DFT results

In0.1875Al0.125Ga0.6875As/Al0.25Ga0.75As0.625Sb0.375 on GaAs(001) | HSE06 with spin–orbit coupling | barrier height for electrons going from In0.1875Al0.125Ga0.6875As to Al0.25Ga0.75As0.625Sb0.375: 0.368 eV | barrier height for holes going from In0.1875Al0.125Ga0.6875As to Al0.25Ga0.75As0.625Sb0.375: -0.417 eV | computed Eg(In0.1875Al0.125Ga0.6875As): 1.23 eV | computed Eg(Al0.25Ga0.75As0.625Sb0.375): 1.18 eV
vertical PtS2/WS2 heterostructure of monolayers | r2SCAN+rVV10 with HSE06 band edges | barrier height for electrons going from WS2 to PtS2: -0.454 eV